## yttrium cobalt nickel germanide (Y2Co3NiGe4) (#115)
r²SCAN results
average Bader volume per Y atom: 14.8 Å³
average Bader volume per Co atom: 14.4 Å³
average Bader volume per Ni atom: 14.3 Å³
average Bader volume per Ge atom: 17.4 Å³

## scandium rhodium silicide (Sc3Rh2Si2) (#57)
r²SCAN results
average Bader volume per Sc atom: 11.6 Å³
average Bader volume per Rh atom: 23.6 Å³
average Bader volume per Si atom: 20.6 Å³

## intermetallic Ba6Pt3Bi (#11)
r²SCAN results
average Bader volume per Ba atom: 32.9 Å³
average Bader volume per Pt atom: 44.9 Å³
average Bader volume per Bi atom: 58.0 Å³

## silver magnesium scandium fluoride (Ag2MgScF7) (#44)
r²SCAN results
average Bader volume per Ag atom: 20.0 Å³
average Bader volume per Mg atom: 4.4 Å³
average Bader volume per Sc atom: 8.1 Å³
average Bader volume per F atom: 14.1 Å³

## nickel gallium arsenide (Ni5GaAs2) (#71)
r²SCAN results
average Bader volume per Ni atom: 11.2 Å³
average Bader volume per Ga atom: 13.0 Å³
average Bader volume per As atom: 15.9 Å³

## intermetallic NiPt (#166)
r²SCAN results
average Bader volume per Ni atom: 10.7 Å³
average Bader volume per Pt atom: 16.1 Å³

## O4 Se1 Sr1 (#14)
r²SCAN results
average Bader volume per Sr atom: 16.6 Å³
average Bader volume per Se atom: 8.1 Å³
average Bader volume per O atom: 15.7 Å³

## CaLaMgAl (F-43m)
r²SCAN results
average Bader volume per Ca atom: 15.9 Å³
average Bader volume per La atom: 29.7 Å³
average Bader volume per Mg atom: 26.1 Å³
average Bader volume per Al atom: 42.4 Å³